Relaxed structures from a DFT study of the ligand transfer F* + Si(CH3)4 → CH3* + SiF(CH3)3, which hands CH3 to a top Sc atom (originally bonded to 5 F) on ScF3(100) at its fivefold site

They can include metastable forms and reference structures, such as a clean host or a free molecule. Learned potentials proposed many of the starting structures, and made any amorphous part.

A slab (C4F90H12Sc30Si), relaxed in r2SCAN+rVV10 with the first 35 atoms held:
137
Lattice="12.7155 0 0 0 12.7155 0 0 0 30" pbc="T T F"
F 8.837 1.39 6.002
F 1.21 3.934 6.002
F 6.298 6.477 6
F 11.379 9.02 6.001
F 3.749 11.561 6.002
Sc 8.912 1.263 7.825
Sc 1.282 3.806 7.824
Sc 6.368 6.349 7.822
Sc 11.455 8.892 7.823
Sc 3.825 11.435 7.824
F 10.866 0.598 7.906
F 0.639 1.844 7.917
F 3.237 3.141 7.907
F 5.725 4.387 7.915
F 8.323 5.684 7.906
F 10.812 6.931 7.918
F 0.694 8.227 7.902
F 3.183 9.474 7.919
F 5.78 10.771 7.904
F 8.268 12.017 7.918
F 4.487 0.663 8.087
F 6.963 1.904 8.101
F 9.573 3.205 8.089
F 12.049 4.447 8.099
F 1.943 5.748 8.091
F 4.419 6.989 8.096
F 7.029 8.292 8.088
F 9.506 9.533 8.1
F 12.117 10.835 8.087
F 1.877 12.076 8.102
Sc 0.005 0.001 8.293
Sc 5.091 2.544 8.293
Sc 10.177 5.087 8.293
Sc 2.548 7.63 8.292
Sc 7.634 10.173 8.293
F 8.973 1.154 9.992
F 1.332 3.697 9.973
F 6.424 6.218 9.972
F 11.526 8.793 9.971
F 3.909 11.316 9.973
F 12.628 0.136 10.206
F 5.025 2.69 10.207
F 10.101 5.214 10.207
F 2.471 7.769 10.208
F 7.545 10.326 10.205
Sc 1.279 3.806 11.926
Sc 6.366 6.35 11.924
F 6.966 8.274 11.935
Sc 11.449 8.891 11.924
Sc 3.821 11.438 11.924
F 1.898 12.042 11.927
F 4.431 0.645 11.999
Sc 8.91 1.259 11.964
F 6.977 1.872 12.003
F 9.523 3.191 12.014
F 12.072 4.413 12.012
F 1.879 5.734 12.004
F 4.437 6.953 11.995
F 9.524 9.501 11.985
F 12.058 10.813 12.023
F 10.829 0.65 12.231
F 0.679 1.895 12.204
F 3.189 3.208 12.167
F 5.763 4.445 12.228
F 8.273 5.748 12.214
F 10.85 6.982 12.154
F 0.645 8.294 12.216
F 3.221 9.527 12.205
F 5.725 10.833 12.239
F 8.302 12.054 12.22
Sc 5.093 2.537 12.267
Sc 10.18 5.078 12.269
Sc 2.549 7.623 12.269
Sc 7.63 10.156 12.261
Sc 0.015 12.704 12.263
F 8.822 1.415 13.988
F 1.245 3.932 13.999
F 6.305 6.553 13.993
F 11.342 8.98 13.997
F 3.677 11.606 13.993
F 5.049 2.453 14.224
F 10.282 5.067 14.226
F 2.614 7.509 14.224
F 7.652 9.91 14.207
F 0.202 12.541 14.21
F 10.814 0.582 15.839
F 8.279 12.05 15.84
Sc 8.916 1.237 15.946
Sc 1.283 3.811 15.915
Sc 6.365 6.378 15.905
Sc 11.434 8.885 15.913
Sc 3.792 11.458 15.904
F 0.681 1.922 16.098
F 7.021 1.867 16.113
F 9.571 3.125 16.104
F 5.745 4.501 16.109
F 8.236 5.738 16.099
F 0.594 8.248 16.09
F 3.184 9.575 16.102
F 5.657 10.79 16.089
F 3.142 3.181 16.235
F 10.842 7.018 16.246
F 4.434 0.58 16.294
F 12.151 4.417 16.314
F 1.914 5.661 16.275
F 4.506 6.976 16.282
F 9.576 9.488 16.286
Sc 7.625 10.175 16.32
F 12.087 10.724 16.286
Sc 12.706 12.699 16.323
Sc 5.112 2.538 16.361
Sc 10.178 5.054 16.365
Sc 2.546 7.624 16.363
F 6.984 8.207 16.399
F 1.954 12.044 16.404
H 8.404 0.22 18.121
F 12.38 0.203 18.128
H 10.042 1.031 18.122
F 7.641 10.566 18.124
H 8.524 2.039 18.241
F 5.238 2.612 18.193
F 10.02 4.992 18.195
F 2.477 7.752 18.189
C 9 1.077 18.458
H 9.306 11.183 20.302
H 10.893 11.972 20.303
Si 9.074 0.924 20.356
H 6.756 0.114 20.611
H 6.797 1.877 20.621
H 11.115 2.29 20.609
H 9.68 3.315 20.63
C 9.887 12.005 20.728
C 7.315 0.981 20.97
C 10.087 2.361 20.973
H 9.969 11.837 21.804
H 7.277 0.973 22.061
H 10.121 2.382 22.064
